First-principles data

Q: What does r2SCAN+rVV10 give for the (011) facet of triclinic CaSn₂F₆ (calcium tin fluoride) (P1̄) (SnF termination above F, F and CaF, from the bulk band edges)?
A: The valence band maximum below the vacuum level is 6.53 eV.